HSE06 predicts that a neutral Te vacancy (site 1 of 3) in Sr6SeTe5 (space group C2/m) (36-atom cell) has a calculated max. energy gap near E_F of 1.685 eV, a net spin magnetic moment per cell of 0.000 μ_B and a largest single-site spin moment (m_max) of 0.000 μ_B.
MACE-MPA-0 (machine-learned potential) gives the (001) surface of ZrInSn (space group Cmcm) (4.2 Å film) a surface energy of 0.94 J/m^2.
r2SCAN gives Ir1 La1 Rh1 Sb2(100) surface (space group P4/nmm, No. 129) (film 4.6 angstroms in thickness) an average nearest-neighbor distance of 2.575 Å, an extent of the slab's atomic coordinates along the surface normal of 3.396 Å and a minimum interatomic distance of 2.557 Å.
r2SCAN predicts that Nb3 Ta4 V1 (space group P4/mmm, No. 123) has a cell length a of 3.271 Å and a c-axis lattice parameter of 13.06 Å.
PBEsol gives a Te-on-Cl substitution in thallium hexachloroplatinate (space group Fm-3m, No. 225) (1 out of 24) a net spin magnetic moment per cell of 1 μ_B and a largest single-site spin moment (m_max) of 0.412 μ_B.
PBEsol predicts that a neutral Os-on-Rb antisite defect in Cl4 F2 Os1 Rb2 (space group C2/m, No. 12) (36-atom simulation cell) has a calculated energy gap between occupied and unoccupied states of 0.000 eV.
r2SCAN gives the (100) surface of Cu5Sn (space group Cmmm) (7.6 Å film) a density of states N(E) averaged over approximately E_F ± 0.2 eV of 0.310 states/eV per atom.
LDA gives I6 Mg2 Mn1 (space group P-31m, No. 162) (remark: doubtful: it includes the strain energy of another functional's geometry) a formation enthalpy of -1.12 eV per atom.
r2SCAN gives B1 Ga3 N3 P1 (space group P3m1, No. 156) a cell length a of 3.182 Å and a c-axis lattice parameter of 10.55 Å.
HSE06 gives Sc substituting for W in CaWO4 (space group I41/a) (1 in 8) a cell length a of 5.287 Å, a c-axis lattice parameter of 11.42 Å, an average of the 4 shortest interatomic distances from the doping site of 1.991 Å and an atomic volume change ΔΩ/Ω_0 of 1.065 %.
HSE06 predicts that Cd1 O3 Sr2 (space group Immm, No. 71) has a calculated minimum direct band gap of 3.557 eV.
LDA+U+SOC gives Cr2 Mg2 O7 (space group C2/m, No. 12) a largest single-site spin moment (m_max) of 1.167 μ_B and a largest single-atom μ_orb (magnitude) of 0.027 μ_B.